Computed values

r2SCAN meta-GGA run on HoNiBi (F-43m) finished: electrons per atom (filled shells, Ho 5d) = 2.3, band centre from the valence band top (filled shells, Ho 5d) = -2.61 eV, electrons per atom (filled shells, Ni 3d) = 9.0, band centre from the valence band top (filled shells, Ni 3d) = -1.85 eV, electrons per atom (filled shells, Bi 6s) = 1.6, band centre from the valence band top (filled shells, Bi 6s) = -11.58 eV
r2SCAN+rVV10 run on C12H12CoN4O4 (C2/c) finished: energy above hull = 162 meV/atom, cohesive energy = 5.06 eV/atom, density = 1.78 g/cm³